Simulation summary

With rev-vdW-DF2, we obtain for the band of the bend of SiH bonded to three Si (the lower in wavenumber of 2 such; one mode per cell) at the reacting site after the step Si2H5* → SiH* + SiH4(g) (at two bonded surface atoms (Si-Si2H5 and Si-H)) on otherwise H-covered Si(110) (1.3 nm² cell) (remark: the product may have lower forms) a harmonic wavenumber of 583 cm⁻¹.
Calculations on the band of the Si-O stretch of OH bonded to Si (mixed with the motion of the slab's own bonds; the higher in wavenumber of 2 such; 2 modes per cell) at the reacting site after the step O-H* + Hf(NEtMe)4 → O-Hf(NEtMe)3* + HNEtMe on amorphous SiO$_2$ surface carrying 4.1 × 10¹⁴ OH/cm² (1.5 nm² surface cell) with r²SCAN+rVV10 (remark: such values missed their lab check in r2SCAN+rVV10; one small patch, and a learned potential made the glass; the product may have lower forms) yield a mean harmonic wavenumber weighted by IR intensity of 980 cm⁻¹ and a harmonic vibrational frequency upon H-to-D isotopic substitution of 973 cm⁻¹.